NiFeCoO₄ (Imma), zinc on the nickel site, 1 in 4 | HISS (remark: doubtful: the run may have ended in a false, metastable or unconverged electronic or spin state) | cell spin magnetic moment: 24 μB